wurtzite GaN in P63mc, Li on Ga's site next to a vacancy of N, net spin 0 μB at charge +1 and 1 μB at charge 0 by DD-r²SCAN (remark: one charge is never the lowest (negative U); from an extrapolated curve; such barriers missed their lab check, and real ones can be far lower) -> classical e⁻ capture barrier (CCD curve crossing, q_initial = +1) 0.28 eV
atomic O adsorbed on Ru(0001) precovered with 1.3 chd per nm², 1.59 nm² cell, chd: 1,3-cyclohexadiene by r²SCAN+rVV10//rev-vdW-DF2 (remark: the same calculation in rev-vdW-DF2 missed its lab check on clean surfaces; the search may have missed a lower arrangement of the layer) -> formation energy relative to H2O(g) and H2(g) -0.70 eV
bare silicon (001) surface with a 2×1 reconstruction, band of the Si-Si stretch of SiH2 bonded to Si (one mode per cell) at the reacting site after the step Si2H6(g) → Si2H5* + H* (at the two atoms of one dimer (bare Si and bare Si)), 2.4 nm² cell by r²SCAN+rVV10 (remark: the product may have lower forms) -> mean length of the bonds involved in the stretch 2.349 Å, bond-parallel Cartesian force constant k_∥ between the two bonded atoms 9.2 eV/Å², proportion of the band due to the named motion 70 %
monoclinic (P21/c) Hf0.5Zr0.5O2 with Cd on 6.25% of the cation sites and compensating vacancies on 3.12% of the O sites, stress-free, one quasi-random Hf15Zr15Cd2O62 cell by DFT-LDA (remark: not checked against measurements) -> ΔE relative to the polar Pca2_1 phase -37.7 meV per formula unit
gaseous SiH2F2, 10 Pa in 100 Pa of N2 by unimolecular rate theory on PBE0-D3(BJ) (remark: the same calculation in ωB97M-V missed its lab check on main-group rates) -> base-10 logarithm of the total one-step unimolecular dissociation rate in s⁻¹ at 100 °C -34.6, base-10 logarithm of the total one-step unimolecular dissociation rate in s⁻¹ at 200 °C -24.4, base-10 logarithm of the total one-step unimolecular dissociation rate in s⁻¹ at 300 °C -17.8, base-10 logarithm of the total one-step unimolecular dissociation rate in s⁻¹ at 400 °C -13.2
an isolated pair of neutral Kr and Xe atoms, lowest electronic state found, relative to the separate atoms by scalar-relativistic LDA (remark: the same calculation in r2SCAN missed its lab check on noble gases' repulsion below 80 eV) -> interaction energy at a separation of 0.7 Å 973.8 eV, interaction energy at a separation of 0.8 Å 595.3 eV, interaction energy at a separation of 0.9 Å 380.0 eV, interaction energy at a separation of 1 Å 254.3 eV, interaction energy at a separation of 1.1 Å 176.2 eV, interaction energy at a separation of 1.2 Å 124.6 eV
amorphous HfO2 with 6.7 OH per 100 Å² of surface, dimethylbis(methylcyclopentadienyl)hafnium adsorbed, 1.19 nm² cell, gas at 10 Pa by transition-state theory on r²SCAN+rVV10 (remark: not checked against measurements; crowded by its periodic images; one patch of a glass that a learned potential made) -> log10 of the equilibrium fractional coverage by the intact molecule at 250 °C, ignoring reactions -1.5
Si-terminated tetragonal MoSi2(112) with Ge substituted for one first-layer Si atom by rev-vdW-DF2 -> perpendicular height of germanium measured from the outermost atoms of the clean surface 0.31 Å, Ge displacement from the ideal lattice site 0.33 Å, minimum Ge–Si interatomic distance 2.65 Å, minimum Ge–Mo interatomic distance 2.66 Å, Bader effective charge of Ge 0.04 e, maximum host-atom displacement Δr_max 0.08 Å
HCl adsorbed on β-Si3N4(0001) with 6.0 Si-H and 6.0 NH per nm², coverage 0.67 per nm², intact by RPBE-D3//r²SCAN+rVV10 (remark: not checked against measurements) -> electronic adsorption energy ΔE_ads, exothermic negative -0.35 eV
4H-silicon carbide in P63mc, #186, complex of an As-for-Si substitution and a C vacancy (As_Si–V_C), on the hexagonal site of C and the hexagonal site of Si, net spin 1 μB at charge +2 and 0 μB at charge +1 by hybrid DFT (HSE06) -> (2+/+) CTL above the VBM 0.86 eV, (2+/+) CTL below the CBM 2.28 eV
wurtzite AlN containing 16.7 at.% chromium relative to total cations, stress-free, one quasi-random Al40Cr8N48 cell, lowest unconstrained path found for polarization reversal in 48 formula units by DFT (r2SCAN) (remark: not checked against measurements; an electronic state is unsure) -> polarisation switching barrier 76.2 meV per formula unit
amorphous InGaZnO4 generated with a cooling rate of 270 K/ps, O atom (bonded to 4 In at 2.11 to 2.39 Å), defect-free, quenched sample 3 by HSE06 on r²SCAN geometries (remark: such values missed their lab check; a learned potential made the glass; the sign means little, as η is near 1) -> ¹⁷O QCC (C_Q) 2.61 MHz